SiH2I2 adsorbed on Si-terminated IrSi(011) (axes b < a < c) precovered with 2.5 CH2CHCH2 per nm², in-plane cell area 1.57 nm²
functional: rev-vdW-DF2
remark: this method missed its lab check on clean surfaces; it may split as it lands
adsorption energy (negative if bound): -0.46 eV

RhCl3 adsorbed on Rh(111) with an Si precoverage of 9.9 nm⁻², in-plane cell area 1.01 nm²
functional: r2SCAN+rVV10//rev-vdW-DF2
remark: the same calculation in rev-vdW-DF2 missed its lab check on clean surfaces; a bond is so stretched that an adsorbate may be little more than its pieces; it may split as it lands; the slab's lower magnetic state isn't used
adsorption energy (negative if bound): -7.21 eV

MoI4* on CH3-precovered Mo(110), 7.1 CH3 nm⁻², in-plane cell area 1.12 nm²
functional: rev-vdW-DF2
remark: this method missed its lab check on clean surfaces; the layer rearranges into a higher form than its reference, and a lower one may exist; an adsorbed state may be short-lived
adsorption energy (negative if bound): -1.26 eV

AlH3(N(CH3)3) adsorbed on Al-terminated RuAl(100) precovered with 13.0 F per nm², in-plane cell area 1.07 nm²
functional: RPBE//rev-vdW-DF2
remark: the same calculation in rev-vdW-DF2 missed its lab check on clean surfaces; the layer rearranges into a higher form than its reference, and a lower one may exist; an adsorbed state may be short-lived
adsorption energy (negative if bound): -0.69 eV
change in adsorption energy from the clean surface (positive if weaker): 0.59 eV

adsorbed Br2 on a bare monoclinic ZrO2 (-111) surface, undissociated, 0.75 molecules/nm²
functional: r2SCAN+rVV10
remark: not checked against measurements; at best metastable, as a reacted form is lower in r2SCAN+rVV10
adsorption energy (negative if bound): -0.87 eV

Si2H6 adsorbed on an α-cristobalite SiO2(101) slab carrying 4.9 F per nm², undissociated, 0.61 molecules/nm²
functional: r2SCAN+rVV10
remark: not checked against measurements
adsorption energy (negative if bound): -0.31 eV

CF2O adsorbed on the Ir(100) surface
functional: r2SCAN+rVV10//rev-vdW-DF2
remark: the same calculation in rev-vdW-DF2 missed its lab check
adsorption energy (negative if bound): -0.89 eV
formation energy (against H2O(g), CH4(g), HF(g) and H2(g)): 2.11 eV

GeCl4 on Si(111) terminated by one H atom per surface Si atom, undissociated, 0.87 molecules/nm²
functional: rev-vdW-DF2//r2SCAN+rVV10
remark: not checked against measurements
adsorption energy (negative if bound): -0.29 eV